HSE06 run on O vacancy near the interface of HfO2/SiO2 on Si(110), depth 0.3 Å in the amorphous SiO2, from interface 2 (the first interface between SiO2 and HfO2), site with 1 Hf + 1 Si neighbours (remark: one site in one model; shallow levels aren't counted; includes a wider rearrangement of the stack) finished: stable defect charge state q from VBM to CBM of Si = 2 e
RPBE run on an O vacancy near the interface of SiO2 on Si0.75Ge0.25(001) strained to Si, 0.9 Å into the Si0.75Ge0.25 from interface 1, total charge 0, reaction: Si-Si + HCl → Si-Cl + H-Si (remark: one path at one site in one model; an end point may not be fully relaxed; more than one step, with one saddle converged; not checked against measurements) finished: forward activation energy = 0.61 eV, barrier height for the reverse reaction = 1.46 eV